Computed values

[PBEsol] CoAl [R-3m], Ga substituting for Co, 1 in 16: unit-cell edge length a = 2.680 Å, unit-cell edge length c = 11.66 Å, avg. dopant–NN distance (12 neighbors) = 2.626 Å, change in cell volume per atom = 1.237 %
[HSE06@PBE] ordered In0.2Ga0.4Al0.4P [Cm]: calculated E_gap = 2.24 eV
[PBEsol] Nb4Se5S3, sheet: DOS within ~0.4 eV of EF = 0.652 states/eV per atom
[optB88-vdW] SnPtSe4 [P-3m1], Zr substituting for Sn, 1 in 4: DOS within ~0.4 eV of EF = 0.258 states/eV per atom